Computed values

With DFT-LDA, we obtain for Ce1 Pt1 Si2 (Cmcm, orthorhombic) a magnetic moment per atom of 0.05 μ_B/atom.
With PET-OMat-S (machine-learned potential), we obtain for RuNi3Si4 (R3) a lowest q = 0 optical phonon frequency ν_opt (minus sign if imaginary) of 143.8 cm-1.
Calculations on Cu1 Na1 S1 (P4/nmm, tetragonal) with HSE yield a calculated energy band gap of 1.66 eV.
With GGA-PBE, we obtain for W (Im-3m, cubic) a density of states N(E) averaged over approximately E_F ± 0.2 eV of 0.448 states/eV per atom, a Fermi velocity averaged over the Fermi surface of 8.012 10⁵ m/s, an isotropic shear modulus μ (Hill approximation) of 147.9 GPa, a Hill Young's modulus E_H of 382.0 GPa, an elastic stiffness c11 of 512.4 GPa and an elastic stiffness c12 of 201.5 GPa. Measurements on W (Im-3m) find a shear modulus of 158 GPa, a Young's modulus of 400 GPa (bulk), a C11 of 502 GPa (single crystal, 298 K) and a C12 of 199 GPa (single crystal, 298 K).
Calculations on La2 O6 Ti1 Zn1 (P4/mmm, tetragonal) with GGA-PBE (remark: doubtful: it includes the strain energy of another functional's geometry) yield a ΔH_f of -2.85 eV atom⁻¹.
With r²SCANh, we obtain for Li2 O6 Sb1 Ta1 (R-3, rhombohedral) a calculated direct gap E_g,dir of 4.699 eV.
With r²SCAN, we obtain for Al1 O4 Ta1 (Cmc2_1, orthorhombic) (in the unit cell of ScTaO4) a calculated energy band gap of 3.95 eV.
With DFT-LDA, we obtain for Ba1 O6 Sr1 Zr2 (Amm2, orthorhombic) (+2.4% [001] uniaxial strain, lateral dimensions fixed) (remark: doubtful) an orientationally averaged effective hole mass (harmonic average) of 1.562 m_e.
Calculations on RuCoNiSi6 (I4mm) (at 4.5 GPa) with LAK yield a density of states N(E) averaged over approximately E_F ± 0.2 eV of 0.300 states/eV per atom.
With GGA-PBE, we obtain for In1 O7 Sc1 Si2 (C2, monoclinic) (+3% uniaxial deformation along [010]) an average volume per atom of 12.3 Å³ per atom.
Calculations on Se (P3_121, trigonal) (-1% uniaxial deformation along [0001]) with HSE yield a calculated energy band gap of 1.12 eV. When unstrained Se (P3121) is measured, the band gap is 1.85 eV (300 K).
With DFT-LDA, we obtain for Ca2PtZn (Amm2) (+1.6% uniaxial strain along [010]) a calculated energy band gap of 0.00 eV.